First-principles data

According to r²SCAN+rVV10, the added Ir atom (originally bonded to 3 Ir) carrying 1 hfac on Ir(111) + adatom (1.59 nm² slab cell) has an atoms-in-molecules (AIM) Bader charge of Ir of 0.51 e, a sum of the Bader charges of the ligands of -0.60 e, an outward relaxation of the Ir atom of -0.05 Å, a shortest Ir–surface bond length of 2.46 Å and a no. of Ir-surface bonds left of 3.